We ran r2SCAN+rVV10 on the RbNbO3 defect pyrochlore (unstressed) (remark: not checked against measurements; the perovskite cell is probably only metastable; the defect-pyrochlore cell's phonons weren't tested) and found that its excess energy over the perovskite form is 131.3 meV per formula unit.